DFT-r2SCAN predicts that a (11-20)-oriented TiNbC surface (P3m1) (7.6 Å film) has a surface energy per unit area of 2.90 J/m2.